Simulation summary

[PBEsol ΔSCF on r2SCAN+rVV10 geometries] hydroxylated wz-ZnO(0001) (5.6 μ-OH nm⁻²), surface Zn atom (bonded to 3 O, and to O of the adsorbate; 1.2 Å below the adsorbate-free surface's top heavy atom) beside the adsorbed product of the step O-InMe(dmp)* + H2O → O-In(OH)(dmp)* + CH4 (earlier: InMe2(dmp) binds at O-H and loses Me as CH4; dmp = 3-dimethylaminopropyl), θ = 0.92 nm⁻² (remark: its lab check passed, but had no case like this; the slab has an unscreened polarization field; the slab's own field lowers the top's lines by roughly 0.2 eV against the substrate's; the product may have lower forms): EB(Zn 2p3/2) − EB(substrate Zn 2p3/2) = -0.01 eV
[r2SCAN meta-GGA] dititanium nitride (#136), additional atom of tungsten, occupying a Ti site after displacing its Ti atom: local magnetic moment on W = 0 μ_B, Ω_rel = 11.1 Å³, minimum W-N distance = 2.05 Å
[ωB97X-D3(BJ)] reactant complex of the gas-phase oxidative addition Ir(Me-amd)(CO)2 + CH3CH2I → Ir(Me-amd)(C2H5)I(CO)2, singlet; Me-amd: N,N'-dimethylacetamidinate: r(C–I) of the scissile bond = 2.13 Å, MBO of the C–I bond that breaks in the reaction = 1.02, Ir-C internuclear distance for the bond formed in going from reactants to products = 3.73 Å, Mayer bond order for the iridium–carbon bond established in the course of the reaction = 0.00, Ir-I internuclear distance for the bond formed in going from reactants to products = 4.96 Å, Mayer bond order for the iridium–iodine bond established in the course of the reaction = 0.00
[HSE06 on r2SCAN geometries] ZnTe (F-43m) with Al on 3.12% of the Zn sites (5.6×10²⁰ cm⁻³), periodic array of neutral dopants, at the undoped r2SCAN+rVV10 lattice, no spin-orbit coupling (remark: this method missed its lab check): calculated energy gap change of the dopant-free host with an equal number of excess electrons in a homogeneous neutralizing background = -0.017 eV
[HSE06 on r2SCAN+rVV10 geometries] polar orthorhombic (Pca21) ZrO2 with La on 3.12% of the cation sites, Sc on 3.12% of the cation sites and compensating vacancies on 1.56% of the O sites, stress-free, one quasi-random Zr30LaScO63 cell, uniform polarization reversal through the tetragonal structure (remark: not checked against measurements): energy barrier to polarisation reversal, ΔEb = 32.0 meV per formula unit
[transition-state theory with Eckart tunneling on PBE0-D3(BJ)//ωB97X-D3(BJ)] reaction of Ta(CH3)3ClF with HF to form Ta(CH3)3F2 and HCl in the gas phase (remark: the same calculation in ωB97M-V missed its lab check on rates): log₁₀ of the rate coefficient in cm³ molecule⁻¹ s⁻¹ at 100 °C in the high-pressure limit = -16.8, log₁₀ of the rate coefficient in cm³ molecule⁻¹ s⁻¹ at 200 °C in the high-pressure limit = -16.1, log₁₀ of the rate coefficient in cm³ molecule⁻¹ s⁻¹ at 300 °C in the high-pressure limit = -15.6, log₁₀ of the rate coefficient in cm³ molecule⁻¹ s⁻¹ at 400 °C in the high-pressure limit = -15.2
[optB88-vdW//rev-vdW-DF2] Ru(chd)(CO)3* → Ru(cyclo[CH2CHCHCHCHCH])(CO)3* + H* on Ru(10-15)/CO (5.9 CO per nm²), 1.69 nm² cell, chd: 1,3-cyclohexadiene (remark: the same calculation in rev-vdW-DF2 missed its lab check on clean surfaces' barriers; an adsorbate's ring lies on the surface, and has nearly left its metal; an adsorbed state may be short-lived; the barrier may be far too high, as the path may not begin at the reactant's lowest pose): activation energy of the reverse reaction from the separately adsorbed products = 2.57 eV
[r2SCAN+rVV10] isolated Al atom adsorbed on 1L-MoS2 at +3% biaxial strain (remark: this method missed its lab check on barriers; may depend on the cell and k-mesh): Ed (hopping, easiest direction) = 0.284 eV
[RPBE//rev-vdW-DF2] reaction Ir(EtCp)(chd)* → Ir(chd)* + (EtCp)* on Ir(211) precovered with 7.7 NH per nm², 1.82 nm² cell, chd: 1,3-cyclohexadiene (remark: it binds differently on the clean surface): ETS(covered) − ETS(clean), both relative to the gas phase = 4.28 eV
[transition-state theory on HSE06-D3(BJ)//r2SCAN+rVV10] clean Si(111) (2×2) reconstructed with adatoms, reaction SiCl4(g) → SiCl3* + Cl* (dissociative adsorption; SiCl3 goes to the Si rest atom and Cl to the Si adatom) at an adatom and the nearest rest atom (bare Si and bare Si), calculated in a cell of 1.54 square nanometers (remark: r2SCAN+rVV10 missed its lab check on barriers; the saddle may be that of another motion): log10 k for the surface reaction of the adsorbed reactant (k in s⁻¹, 800 °C) = 10.4, log10 k for the surface reaction of the adsorbed reactant (k in s⁻¹, 1000 °C) = 10.6
[HSE06 hybrid DFT] a Si dangling bond (backed by two C and one N) with As in place of the Si near the interface of nitrided SiO2 on 4H-SiC(11-20), 0.7 Å into the 4H-SiC from interface 2 (remark: one site in one model): total spin magnetic moment (q = 0) = 0.00 μ_B, closest-neighbor bond length of the As atom, to N, charge state 0 = 1.920 Å, IAO atomic charge of As for the defect in charge state 0 = 0.72 e
[LAK on r2SCAN geometries] a-In-Ga-O (cation ratio In:Ga = 3:1), In atom (neighbours O at 1.99, 2.01, 2.08 and 2.13 Å; nearest metal Ga at 3.14 Å; 2.59 Å from the defect) at interstitial H (charge +1; as a hydroxyl; nearest metals Ga at 2.5 Å, In at 2.6 Å, In at 2.9 Å, In at 3.0 Å and In at 3.1 Å) (remark: such values missed their lab check, which had only other elements; a learned potential made the glass): QCC C_Q for In-115 = -240 MHz, asymmetry parameter η of the electric field gradient tensor = 0.79
[r2SCAN meta-GGA] α-quartz GeO2 (P3121), F on O's site next to F on O's site, in its lowest form at each charge (remark: the pair may not be bound; its two charges lie on unlike sites or axes; not checked against measurements): charge-state transition level (2+/0) referenced to the VBM = 2.23 eV, pressure dependence of the (+2/0) level above EV, d(ET − EV)/dP = 32 meV/GPa, linear pressure coefficient of E_CBM − ε(+2/0) = 9 meV/GPa
[rev-vdW-DF2] reaction Al(CH3)2Cl* → Al(CH3)2* + Cl* on Al-terminated γ-TiAl(110) precovered with 7.3 Br per nm², 1.37 nm² of surface per periodic cell (remark: this method missed its lab check on clean surfaces' barriers; the surface itself rearranges; the layer has a lower arrangement that the search missed; may include a further rebuilding of the surface): barrier height from the adsorbed reactant to the transition state = 0.55 eV
[PBEsol on HSE06 geometries] HZO (#7), Ta_Hf-Al_Hf associate, polar orthorhombic phase, Hf and Zr in alternate (001) planes, charge -1, spin 1/2, about C1 symmetry, nucleus: Zr with 7 O at 2.08 to 2.29 Å, 3.39 Å from the atom with the most spin (remark: hardly checked against measurements for such a metal; the isotropic part lacks core polarization): ⁹¹Zr dipolar hyperfine term T (A∥ = a_iso + 2T) = 1.11 MHz
[DD-PBE0 on HSE06 geometries] diamond-cubic germanium (#227), V_Ge-Bi_Ge associate, at the measured lattice, charge 0, spin 1/2, about Cs symmetry, nucleus: Ge with 3 Ge at 2.46 to 2.49 Å, 3.59 Å from the atom with the most spin (remark: probably depends on the cell's size; sensitive to the k-mesh; rough, as it's sensitive to the k-mesh; the isotropic part lacks core polarization): ⁷³Ge isotropic HF parameter a = 0.35 MHz, b(⁷³Ge) (hyperfine tensor with A∥ = a + 2b) = 0.43 MHz
[PBEsol on rescaled r2SCAN geometries] iridium monosilicide (#62), free-standing (001) slab, 3.14 nm thick,, slab of 40 atomic planes cleaved to leave Si 0.89 Å above the underlying Ir plane on each face, conduction along [010] at 300 K (remark: not checked against measurements): ballistic-limit G/W = 26.8 G₀/nm, ballistic conductance per unit cross-sectional area = 0.664 ×10¹⁵ S/m², ballistic conductance per area normalized to the bulk value = 0.958, conductivity relative to bulk at the same constant relaxation time = 0.837
[r2SCAN + a Boltzmann size-effect model] CoYGe2 (#63), (001) surface orientation, in-plane transport direction orthogonal to [100], no grain boundaries, purely diffuse surface scattering (remark: not checked against measurements; its bulk resistivity comes from a calculation that missed its lab check): electrical resistivity as a 5 nm thin film at 295 K = 101 μΩ·cm, electrical resistivity as a 10 nm thin film at 295 K = 79.7 μΩ·cm, electrical resistivity as a 20 nm thin film at 295 K = 68.4 μΩ·cm
[DFT (PBEsol)] Zr in fcc Al at the Σ = 11 symmetric tilt boundary, GB plane (113), rotation axis [1-10], one impurity atom per 0.93 nm² (remark: only its sign in r2SCAN was checked against measurements; may depend on the cell's size): Rice-Wang strengthening energy per solute atom (positive = strengthening, negative = embrittling), solute left at its as-cleaved site = 1.28 eV
[r2SCAN ΔSCF on r2SCAN+rVV10 geometries] aminated monoclinic HfO2(001) with 3.8 × 10¹⁴ cm⁻² bridging NH2 and 3.8 × 10¹⁴ cm⁻² bridging OH, surface Hf atom (bonded to 6 O and N, and to F of the adsorbate; 1.5 Å below the adsorbate-free surface's top heavy atom) beside intact adsorbed BF3, θ = 0.95 nm⁻² (remark: its lab check passed, but had no case like this; the surface is metastable, as it has a lower form; its calibration, in a metal, may not carry over; less sure for a transition metal in a compound): EB(Hf 4f7/2) (adsorbate-free surface E_vac = 0, calibrated to one experimental line) = 21.18 eV
[LAK ΔSCF on r2SCAN geometries] amorphous In-Ga-Zn oxide (In:Ga:Zn = 1:4:1), O atom (neighbours Ga at 1.85 Å (which has 5 O), Ga at 1.85 Å (5 O), In at 2.07 Å (5 O); 3.45 Å from the defect) at interstitial H (charge -1; as H on metal; nearest metals In at 1.8 Å, Ga at 2.2 Å, Ga at 2.5 Å, Ga at 2.7 Å and In at 2.8 Å) (remark: not checked against measurements; a learned potential made the glass; usually not the lowest form at this charge; includes a lasting rearrangement of the glass; without the cell's charged background, about 0.2 eV higher per unit of positive charge): oxygen 1s core-level binding energy minus its mean value in the film without defects = -0.15 eV
[CCSD(T)//ωB97X-D3(BJ)] gas-phase dissociation SiMe2(OEt)2 → SiMe(OEt)2 + CH3 (remark: not checked against measurements): bond dissociation energy at 0 K = 4.07 eV
[HSE06 hybrid DFT] interstitial F in non-crystalline In-Zn oxide of metal ratio In:Zn = 5:1, mean over 5 sites with 3 In around the defect's anion (remark: a learned potential made the glass; not checked against measurements; a lower hop is often missed; one hop doesn't show how mobile it is): lowest single-hop migration barrier of F, charge -1 = 1.10 eV
[r2SCAN+rVV10] hydroxylated α-Al2O3(0001) surface with 5.1 nm⁻² terminal and 5.1 nm⁻² bridging OH, reaction O-H* + ZrCl4 → O-ZrCl3* + HCl (first ligand exchange), calculated in a cell of 1.37 square nanometers (remark: not checked against measurements): ΔE_rxn (separated reactants → separated products) = -0.63 eV, ΔE (separated reactants → adsorbed products, before desorption) = -1.02 eV, E_des of the gas-phase product = 0.39 eV
[TASK on r2SCAN geometries] MgZnO2 (Pmc21) with Si on 6.25% of the Mg sites (1.3×10²¹ cm⁻³), ordered alloy, periodic array of neutral dopants, at the undoped r2SCAN lattice, no spin-orbit coupling (remark: not checked against measurements): Fermi level relative to the conduction band minimum of the undoped host at the same electron concentration with a jellium background = 1.512 eV
[HSE06 hybrid DFT] zinc-blende gallium(III) phosphide, Ti_Ga defect, charge -1, spin 1, about Td symmetry, nucleus: Ga with 4 P at 2.33 to 2.37 Å, 3.87 Å from the atom with the most spin, mean of 12 alike: Voronoi spin population of the atom = 0.013 electrons, integrated s spin density inside the atomic PAW sphere = 0.007 electrons, site-projected net spin of p character (PAW sphere) = 0.006 electrons
[LAK on r2SCAN geometries] non-crystalline In–Ga–Zn oxide with [In]:[Ga]:[Zn] = 1:3:6, O atom (bonded to 1 In and 2 Zn; 2.97 Å from the defect) at an O vacancy holding two H (charge +2; as one H on metal and a hydroxyl; the missing O was bonded to 2 Ga and 1 Zn; nearest metals Ga at 1.8 Å, Ga at 1.9 Å, Zn at 2.6 Å, Zn at 3.2 Å and Ga at 3.4 Å) (remark: such values missed their lab check; a learned potential made the glass): NQCC C_Q for ¹⁷O = 4.69 MHz
[HSE06 ΔSCF on r2SCAN+rVV10 geometries] (0001)-oriented β-Si3N4 with surface concentrations of 6.0 × 10¹⁴ NH2/cm² and 6.0 × 10¹⁴ NH/cm², Si atom (in Cl5H5HfN3Si2; bonded to 2 N, 2 Cl and Si) of the adsorbed product of the step Hf-N-H* + Si2Cl6 → Hf-N-Si(SiCl3)Cl2* + HCl (earlier: HfCl4 binds at N-H and loses Cl as HCl, then NH3 replaces the grafted group's Cl with NH2, releasing HCl (three times); SiCl3 = trichlorosilyl), θ = 0.67 nm⁻² (remark: its lab check passed, but had no case like this; the product may have lower forms): EB(Si 2p3/2) (adsorbate-free surface E_vac = 0, calibrated to one experimental line) = 105.01 eV, EB(Si 2p3/2) − EB(substrate Si 2p3/2) = 0.34 eV
[HSE06 on r2SCAN geometries] non-crystalline In–Ga–Zn oxide with [In]:[Ga]:[Zn] = 3:1:1, O atom (bonded to 1 In and 2 Zn; 2.60 Å from the defect) at an O vacancy holding one H (charge +1; as H on metal; the missing O was bonded to 3 In and 1 Zn; nearest metals In at 2.1 Å, In at 2.2 Å, Zn at 2.2 Å, In at 2.4 Å and Ga at 2.9 Å) (remark: such values missed their lab check; a learned potential made the glass): NQCC C_Q for ¹⁷O = 5.42 MHz
[r2SCAN+rVV10] Re_5 cluster on clean Si-Co-Si-trilayer-terminated CoSi2(111), minimum-energy configuration found, non-reacted with the surface (remark: this method missed its lab check; a much lower form counts as reacted only by a slightly stretched bond; rests on an intact structure that is metastable against reacting with the surface; the program warned about an electronic state; the flat form isn't level): energy required to detach a single atom from the cluster onto the bare surface as an isolated adatom = -1.21 eV
[DD-PBE0 on HSE06 geometries] rutile stannic oxide, Cr_Sn defect, charge +2, spin 1, about C2v symmetry, nucleus: Sn with 6 O at 2.05 to 2.16 Å, 3.73 Å from the atom with the most spin, mean of 4 alike (remark: the isotropic part lacks core polarization): Fermi contact term of the ¹¹⁹Sn hyperfine interaction = -22.7 MHz, A_dip(¹¹⁹Sn) (A∥ = A_iso + 2A_dip) = -1.38 MHz
[RPBE] Mg at the Σ3 (111)[1-10] symmetric tilt grain boundary (coherent twin) in fcc Rh, 1.33 solute atoms per nm² (remark: the same calculation in r2SCAN missed its lab check): segregation energy at the most stable site, relative to the most stable site in bulk Rh (negative = bound) = -0.08 eV